Computed values

Sr-Mg-Ag-Ga compound SrMgAg2Ga2 in P-3m1
functional: DFT (PBEsol)
bulk modulus K: 58 GPa

barium vanadium phosphide BaV2P2 in I4/mmm, substitutional As impurity at the P site (As_P), 1 in 10
functional: DFT-LDA
remark: doubtful: it includes the strain energy of another functional's geometry
substitution energy: 0.50 eV

cesium silver chloride Cs2AgCl7 in I4/mmm, (010) slab, 3.8 Å film
functional: HSE06 hybrid DFT
ionization potential: 7.20 eV

barium lanthanum ruthenium oxide Ba2LaRuO6 in R-3, neutral vacancy on the O sublattice (VO), 30-atom cell, from the pure elements
functional: HSE06 hybrid DFT
remark: not the ground state; doubtful: it includes the strain energy of another functional's geometry
energy of formation: 3.88 eV

Mg-In-Sn compound Mg4In4Sn in I4/mmm, neutral Mg self-interstitial (Mg_i), 27-atom cell, from the pure elements
functional: HSE06 hybrid DFT
remark: doubtful: it includes the strain energy of another functional's geometry
energy of formation: 2.09 eV

cobalt nickel sulfide CoNi5S8 in I-4m2, neutral vacancy on the S sublattice (VS) (next to 4 Ni), 28-atom cell
functional: DFT-LDA
DOS within ~0.4 eV of EF: 0.577 states/eV per atom

Co2Ge3O8 in C2/m, substitutional Sb impurity at the Ge site (SbGe) (site 2 of 2), 1 in 6
functional: r2SCAN meta-GGA
unit-cell parameter a: 9.740 Å
lattice parameter b: 5.824 Å
cell length c: 4.965 Å
avg. dopant–NN distance (6 neighbors): 2.004 Å
atomic volume change ΔΩ/Ω0: 3.124 %

Cs4Sb2O5 in Cm, neutral vacancy on the Cs sublattice (VCs) (site 4 of 4), 44-atom cell
functional: DFT (PBEsol)
calculated width of the largest electronic gap close to EF: 2.955 eV
calculated HOMO-LUMO energy gap ΔEHL: 0.000 eV

ordered K1.5Na1.5Bi in P3m1
functional: HSE06 hybrid DFT
calculated lowest direct bandgap: 0.336 eV

AlB2-type YSi2, substitutional Na impurity at the Si site (NaSi), 4.17% Na
functional: HSE03
DOS within ~0.4 eV of EF: 0.419 states/eV per atom

Rb2In2As2O in C2/m
functional: DD-RSH-CAM
calculated band gap: 1.67 eV

lithium hafnium bromide Li2HfBr6 in P-31m, neutral vacancy on the Li sublattice (VLi), 27-atom cell, from the pure elements
functional: r2SCAN+D3(BJ)
remark: doubtful: it includes the strain energy of another functional's geometry
energy of formation: 4.52 eV

silver cadmium gallium oxide AgCd2GaO4 in I-42m, (100) slab, 5.1 Å film
functional: r2SCAN meta-GGA
ionization potential: 6.41 eV

YSO in Cmce, neutral S vacancy, 36-atom cell, from the pure elements
functional: r2SCAN+rVV10
energy of formation: 0.33 eV

tungsten boride W2B in I4/mcm, substitutional Zn impurity at the W site (ZnW), 1 in 16
functional: HSE06 hybrid DFT
DOS within ~0.4 eV of EF: 0.375 states/eV per atom

Sc-Ti-Ni compound ScTiNi in P-62m
functional: DFT (PBEsol)
calculated band gap: 0.00 eV